Calculated properties

Within Boltzmann equation in r²SCAN+U+rVV10, tetragonal GdBi₃O₄Cl₄ (P4mm) (temperature: 300) is found to have a mean relative phonon linewidth at room temperature (dispersion-corrected r2SCAN+U) of 2.4 % and a relative contribution of phonon coherences to the lattice thermal conductivity at room temperature (BTE, r2SCAN+U) of 7.88 %.